Simulation summary

LuHBrI (P-3m1), P-3m1 order with 15% unlike pairs; PET-OMat-S (machine-learned potential) (remark: doubtful: it includes the strain energy of another functional's geometry); total energy with respect to the P$\bar{3}$m1 configuration with 10% unlike-atom pairs 3.022 meV atom⁻¹